DFT results

Within r2SCAN+rVV10, a 3-atom Re cluster on bare RuAl(110) (lowest form found, unreacted with the surface) (remark: this method missed its lab check; the program warned about an electronic state; the slab's magnetism may be an artefact) is found to have a binding energy per atom against isolated adatoms (positive if bound) of 0.45 eV, an energy to detach one atom as an isolated adatom of 0.62 eV, an energy per atom relative to the bulk metal of 1.88 eV and a binding energy per atom against free atoms (positive if bound) of 6.08 eV.
Within r2SCAN on HSE06 geometries, a nearest-neighbor $\mathrm{Cl_{O}}$–$\mathrm{V_{O}}$ pair in monoclinic zirconium oxide [P2$_{1}$/c] (charge state +2, total spin 1/2, O sites with CN = 3 (avg. O–Zr 2.09 Å) and CN = 3 (avg. 2.09 Å), point group ≈ C1) is found to have a net spin on all the Cl atoms of 0.07 electrons, a net spin on all the O atoms of 0.27 electrons and a net spin on all the Zr atoms of 0.66 electrons.
Ir(acac)(CO)$_{2}$ + NH$_{3}$ → IrH(acac)(NH$_{2}$)(CO)$_{2}$ (gas-phase oxidative addition) (acac: acetylacetonate) was studied in ωB97X-D3(BJ), where its zero-point contribution to the reaction enthalpy equals 2.4 kJ/mol.
Within r2SCAN+rVV10, the reaction CH3* + H* → CH2* + H2(g) (elimination from an adsorbed fragment; the group's H leaves with the other site's H) at two neighbouring top atoms (In-CH3 and In-H) on otherwise H-covered InN(0001) (H on three top atoms in four, 1.30 nm² cell) is found to have a zero-point correction to the activation barrier of -0.09 eV and a zero-point correction to the reaction energy (to the separated products) of -0.19 eV.
Within r2SCAN ΔSCF, an O atom (neighbours Zn at 2.03 Å (which has 3 O), In at 2.15 Å (5 O), Zn at 2.16 Å (4 O), In at 2.26 Å (5 O); 2.55 Å from the defect) at an O vacancy holding one H (charge -1; as H on metal; the missing O was bonded to 1 In and 3 Zn; nearest metals Zn at 1.7 Å, Zn at 1.9 Å, In at 2.0 Å, Zn at 2.1 Å and Zn at 3.3 Å) in amorphous 3:1:2 indium-gallium-zinc oxide (remark: not checked against measurements; a learned potential made the glass; it may ionize in a larger cell; metals trap two of the electrons, and in HSE06 such forms are almost never as stable as charge +1; without the cell's charged background, about 0.2 eV higher per unit of positive charge) is found to have a core-level O 1s binding-energy shift (relative to its element's mean in the defect-free film) of -0.31 eV.
CNH* → NH* + C* on Al-terminated Ni$_{2}$Al$_{3}$(10$\bar{1}$1) was studied in rev-vdW-DF2, where its C-N distance in the transition state (breaking bond) equals 2.26 Å, its magnitude of the transition state's imaginary frequency (rigid slab) equals 271 cm-1, its net Bader charge on the adsorbate in the transition state equals -3.58 e and its zero-point correction to the forward barrier equals -0.06 eV.
Within r2SCAN+rVV10, the reaction GeH3C4H9(g) → GeH2C4H9* + H* (dissociative adsorption) at neighbouring atoms of two dimers in one row (bare Si and bare Si) on (2×1) Si(001) at zero adsorbate coverage (simulation cell of area 2.36 nm²) (remark: a state with two lone dangling bonds may have a lower, spin-polarized form) is found to have a zero-point correction to the reaction energy (from the separated reactants to the product) of 0.03 eV.
Within rev-vdW-DF2//r2SCAN+rVV10, the ligand transfer F* + Si(CH3)3(NMe2) → NMe2* + SiF(CH3)3, which hands NMe2 to a top Si atom (originally bonded to 3 O and 1 F) on amorphous SiO$_{2}$ with 4.1 F/nm² (cell area 1.45 nm²) (remark: r2SCAN+rVV10 missed its lab check on barriers; a higher saddle may lie on the way; one patch of a glass that a learned potential made; the surface is metastable, as it has a lower form) is found to have an activation barrier (from the adsorbed state) of 1.09 eV, a transition-state energy (relative to the separated reactants) of 0.64 eV, a reverse barrier (from the adsorbed products) of 1.07 eV and an overall barrier (largest rise from any state to a later one, desorption included) of 1.09 eV.
Within RPBE//r2SCAN+rVV10, the reaction InMe3 → InMe2* + Me* (dissociative adsorption) on bare Cu2O(111) (simulation cell of area 1.24 nm²) (remark: not checked against measurements; a more strongly bound state lies off this path; includes a rearrangement of the surface; the gas binds more strongly elsewhere, from where a barrier would be higher; the reference surface relaxed to a lower form; the surface rearranged as it relaxed) is found to have an adsorption energy before reaction (negative if bound) of -0.49 eV.
the reaction Mo(CH2CHCHCH2)3* → Mo(CH2CHCHCH2)2(CH2CHCHCH)* + H* on Mo(110) precovered with 11.4 H per nm² (1.75 nm² cell) was studied in rev-vdW-DF2 (remark: this method missed its lab check on clean surfaces' barriers; the barrier may be far too high, as the path may not begin at the reactant's lowest pose; the clean surface was searched harder than the layer), where its energy of the transition state less that on the clean surface, both relative to the gas equals 4.34 eV.
Within DFT-PBEsol, the band of the O-H stretch of hydrogen-bonded OH bonded to Al and Hf (one mode per cell) at the reacting site after the step O-H* + Hf(NMe2)4 → O-Hf(NMe2)3* + HNMe2 on OH/H-terminated AlN(10$\bar{1}$0) (one OH on each surface Al, one H on each surface N) (simulation cell of 0.9 nm²) (remark: not checked against measurements; the product may have lower forms) is found to have an infrared intensity (per cell, field normal to the surface) of 0.0 km/mol.
$\mathrm{Ca_{Ti}}$ in titanium silicocarbide (Ti$_{3}$SiC$_{2}$) [P6$_{3}$/mmc] (energetically preferred site among the inequivalent ones) was studied in optB86b-vdW on r2SCAN geometries (remark: not checked against measurements), where its solution energy (against bulk Ca and bulk Ti) equals 3.02 eV.
An O atom (neighbours Ga at 1.87 Å (which has 4 O), Zn at 1.90 Å (4 O), Zn at 2.03 Å (4 O); 3.64 Å from the defect) at an O vacancy (charge 0; the missing O was bonded to 1 Ga and 2 Zn; nearest metals Zn at 1.3 Å, Ga at 1.6 Å, Zn at 2.2 Å, Zn at 3.4 Å and Ga at 3.4 Å) in a-Ga-Zn-O (cation ratio Ga:Zn = 1:2) was studied in HSE06 on r2SCAN geometries (remark: such values missed their lab check; a learned potential made the glass), where its quadrupole coupling C_Q of ¹⁷O equals 4.62 MHz and its field-gradient asymmetry η equals 0.50.
C on O's site next to Mg on Hf's site in monoclinic HfO2 [P21/c] (charge 0, spin 1, on the O site with 3 Hf at a mean 2.08 Å, about C1 symmetry, nucleus: Mg with 6 O at 1.99 to 2.31 Å and 1 C at 2.36 Å, part of the defect, 2.36 Å from the atom with the most spin) was studied in hybrid DFT (HSE06) (remark: the ground state is unsure; the isotropic part lacks core polarization), where its principal ²⁵Mg hyperfine value (smallest in size) equals 0.14 MHz, its principal ²⁵Mg hyperfine value (middle in size) equals 1.08 MHz and its principal ²⁵Mg hyperfine value (largest in size) equals 1.36 MHz.
Within PBEsol ΔSCF on HSE06 geometries, an O atom (bonded to 2 Al at 1.82 to 1.88 Å and 1 Ge at 1.86 Å; 2.0 Å from the defect's centre; 1.7 Å into the amorphous Al2O3 from the interface) at a Ge dangling bond (backed by three Ge) with added F (charge 0; 0.1 Å into the amorphous Al2O3 from the interface) in a stack of Al$_{2}$O$_{3}$/Ge(001) (remark: atoms' shifts narrowly missed their lab check; one small model of the interface; includes a wider rearrangement of the stack) is found to have a core-level O 1s binding-energy shift (relative to the mean line inside the amorphous Al2O3 without the defect) of -0.22 eV, an initial-state part of the O 1s shift (relative to the mean line inside the amorphous Al2O3 without the defect) of 0.73 eV and a final-state (screening) part of the O 1s shift (relative to the mean line inside the amorphous Al2O3 without the defect) of -0.95 eV.
Ti at the Σ9 symmetric tilt GB in fcc Ir with boundary plane (114) and tilt axis [1$\bar{1}$0] (dopant on Ir site, 0.8 dopant atoms/nm²) was studied in r2SCAN + Landauer transport (remark: this method missed its lab check on pure metals' clean boundaries; a lower structure may exist; may not be converged), where its specific resistance added to the clean boundary's equals 0.033 fΩ m², its specific resistance equals 0.583 fΩ m², its mean electron reflection probability equals 54.4 % and its Landauer conductance per area equals 0.9323 ×10¹⁵ S/m².